Calculated properties

compound, case, theory, remark, energy relative to AbBcBbA BcCaCcB stacking [meV per unit cell], interlayer spacing between the facing atomic planes [Å], electrostatic potential step (vacuum above minus below) [mV], interlayer shear mode of rigid layers [cm-1], interlayer breathing mode of rigid layers [cm-1]
bilayer of WSiGeN4 (N-Si-N-W-N-Ge-N from the bottom) on WSi2N4 in AbBcBbA CaAbAaC stacking, "anion positions in capital letters, lowest plane first, strained to remove the lattice mismatch", rev-vdW-DF2, not checked against measurements, 0.04, 2.998, -696.6, 14.7, 26.2